Computed values

Task: estimate the DFT (PBEsol) result for a single adatom of Cu on Ta(110) with one quarter of its top-layer sites taken by Ag (remark: the same calculation in r2SCAN+rVV10 missed its lab check on metal adatoms; the added element's arrangement is assumed).
Answer: adsorption energy referenced to the isolated gas-phase atom (negative if bound) -3.804 eV

Q: What does DFT (PBEsol) give for a single adatom of Mo on Cu(111) with one quarter of its top-layer sites taken by Ta (remark: the same calculation in r2SCAN+rVV10 missed its lab check on metal adatoms; the adatom is metastable, as it's lower once it enters or rearranges the surface; the adatom is partly embedded, or the surface buckles under it; functionals disagree on its spin; the added element's arrangement is assumed)?
A: The adsorption energy referenced to the isolated gas-phase atom (negative if bound) is -4.407 eV.

Task: estimate the RPBE result for a single Mo adatom on W(110) with In in a quarter of its top layer (remark: the same calculation in r2SCAN+rVV10 missed its lab check on metal adatoms; the added element's arrangement is assumed).
Answer: adsorption energy referenced to the isolated gas-phase atom (negative if bound) -4.664 eV

Task: estimate the RPBE result for a single Ag adatom on Co(0001) (remark: the same calculation in r2SCAN+rVV10 missed its lab check on metal adatoms).
Answer: adsorption energy referenced to the isolated gas-phase atom (negative if bound) -1.951 eV